{"compound": "hexagonal TlY2P3", "space_group": "No. 187", "method": "PET-MAD-S 1.6 (machine-learned potential)", "volume per atom [Å³/atom]": 23.6}
{"compound": "cubic InAg2Mg", "space_group": "No. 225", "method": "DFT-r2SCAN", "volume per atom [Å³/atom]": 18.7}
{"compound": "orthorhombic V2Nb3CN4", "space_group": "No. 38", "system": "+3% biaxial strain in the (010) plane", "method": "DFT-r2SCAN", "volume per atom [Å³/atom]": 10.5}
{"compound": "monoclinic Ti6CN5", "space_group": "No. 10", "method": "DFT-PBEsol", "volume per atom [Å³/atom]": 9.4}
{"compound": "half-Heusler LuPtBi", "space_group": "F-43m", "method": "DFT-r2SCAN", "volume per atom [Å³/atom]": 24.3}
{"compound": "tetragonal SnPbK2I6", "space_group": "No. 123", "method": "DFT-PBE", "volume per atom [Å³/atom]": 50.6}
{"compound": "CoSn2As2O10", "space_group": "P21/c", "method": "PBE+U", "volume per atom [Å³/atom]": 13.7}
{"compound": "triclinic Zr7P4O8", "space_group": "No. 2", "system": "+1% uniaxial strain along [010]", "method": "DFT-r2SCAN", "volume per atom [Å³/atom]": 16.2}